We ran DFT (r2SCAN) on Hf6Cr5Si7 (space group Pnma) and found that its volume per atom is 15.4 Å³ per atom.
When La4NTeSe2 (space group Cmcm) is calculated with r²SCAN+rVV10, the volume per atom is 28.4 Å³ per atom.
We ran DFT (r2SCAN) on Ca2Pd3Ag (space group R-3m) and found that its volume per atom is 19.4 Å³ per atom.
We ran DFT (r2SCAN) on SrMg2Ag2Ga2 (space group R-3m) and found that its volume per atom is 22.3 Å³ per atom.
When Ca4RhCu3 (space group Pmm2) is calculated with DFT (r2SCAN), the volume per atom is 23.2 Å³ per atom.
When Ba6AgAs (space group P-31c) is calculated with DFT (r2SCAN), the volume per atom is 55.7 Å³ per atom.
When Pd7GeP2 (space group I4/mmm) is calculated with DFT (r2SCAN), the volume per atom is 15.1 Å³ per atom.
When Cu2NiBr8 (space group P-1) is calculated with r²SCAN+U+rVV10, the volume per atom is 26.6 Å³ per atom.
When GdTi2O5 (space group Pbam) is calculated with r²SCAN+U, the volume per atom is 12.0 Å³ per atom.
When LiNi2O4 (space group Imma) is calculated with r²SCAN+U, the volume per atom is 9.2 Å³ per atom.
When Pt5Sn (space group Cmmm) is calculated with DFT (r2SCAN), the volume per atom is 15.9 Å³ per atom.
When BiAlTaO6 (space group P312) is calculated with DFT (r2SCAN), the volume per atom is 11.9 Å³ per atom.